DFT results

YScN2 in P3m1, Pb at the Y position (site 1 of 3), 1 in 9 | LDA (remark: doubtful: the moment doesn't fit the electron count, so bands are partly filled on this k-mesh) | total magnetic moment per cell: 0.618 μB | maximum atom-resolved spin moment: 0.131 μB